Compound  Space group  System  Method  Defect formation enthalpy ΔH_f [eV]
triclinic AuSbS2  P-1  neutral sulfur vacancy (V_S) (site 1 of 2), 32-atom supercell, referenced to the pure elements  r2SCAN+D3(BJ)-ATM  1.7